Calculated properties

| crystal | space group | case | functional | remark | result |
|---|---|---|---|---|---|
| HfZrO4 | Pc, monoclinic | (Sr_Hf + F_O) complex, polar orthorhombic phase, Hf and Zr in alternate (001) planes, charge 0, spin 1/2, on the O site with 2 Hf and 1 Zr at a mean 2.11 Å, about C1 symmetry | r2SCAN on HSE06 geometries | this charge is never the stable one; the defect's images may have set the spin's place | spin population summed over all F atoms 0.00 electrons; spin population summed over all Hf atoms -0.02 electrons; spin population summed over all O atoms 1.03 electrons; spin population summed over all Sr atoms 0.01 electrons; spin population summed over all Zr atoms -0.01 electrons |
| Si2N2O | Cmc2_1, orthorhombic | (F_O + F_O) complex, charge -1, spin 1/2, about Cs symmetry | HSE | this charge is never the stable one | spin population summed over all F atoms 0.18 electrons; spin population summed over all N atoms 0.20 electrons; spin population summed over all O atoms 0.01 electrons; spin population summed over all Si atoms 0.61 electrons |